GaBr2O4(ClO2) (P1) / r2SCAN / optical dielectric constant 2.93 / frequency of the lowest-lying optic mode at the zone centre 68 cm-1 / highest zone-centre vibrational frequency including the LO shift 850 cm-1
GaSrAsO (No. 186) / r2SCAN / magnetic moment per atom 0.00 μB/atom
VZn2N3 (No. 36) / at 0 K, r²SCAN / maximum clamped Pockels coefficient r^S 6.95 pm/V / max. n³r^S 157.9 pm/V / best-direction ratio of clamped n³r to the dielectric constant along the field 9.13 pm/V
ThSbSe (No. 71) / r2SCAN / calculated energy band gap 0.00 eV